Simulation summary

Calculations on a neutral Hg-on-Zn antisite (site 2 of 2) in Cd2HgZn2S5 (Cm) (30-atom cell, from the pure elements) with vdW-DF3-opt1 (remark: doubtful: it includes the strain energy of another functional's geometry) yield a formation energy of 1.36 eV.
With r²SCAN, we obtain for a neutral missing Sr atom in SrHOI (C2/m, #12) (32-atom cell, from the pure elements) (remark: doubtful: it includes the strain energy of another functional's geometry) a formation energy of 9.38 eV.
Calculations on a neutral missing Ca atom in intermetallic Ca2LaCu4Ga2 (C2/m, #12) (27-atom cell, from the pure elements) with PBEsol yield a formation energy of 2.27 eV.
With rVV10, we obtain for a neutral missing Si atom in GeSi4C4Sn (I-4, #82) (40-atom cell, from the pure elements) (remark: doubtful: it includes the strain energy of another functional's geometry) a formation energy of 2.91 eV.
Calculations on a neutral Nb vacancy in AlHfNbO6 (P42nm) (36-atom cell, from the pure elements) with HSE06 yield a formation energy of 17.26 eV.
With LDA, we obtain for a neutral Mo vacancy in Sc2MoGa5 (I4mm) (32-atom cell, from the pure elements) (remark: doubtful: it includes the strain energy of another functional's geometry) a formation energy of 1.00 eV.
With HSE06, we obtain for a neutral missing O atom (next to 3 Cd and 1 Sn) in Cd4SnGeO8 (C2/m, #12) (28-atom cell, from the pure elements) a formation energy of 3.11 eV.
Calculations on a neutral Ge antisite on the Ir site (10-fold site) in TiIrGe (titanium iridium germanide) (P-62c, #190) (36-atom cell, from the pure elements) with optB86b-vdW (remark: doubtful: it includes the strain energy of another functional's geometry) yield a formation energy of 1.76 eV.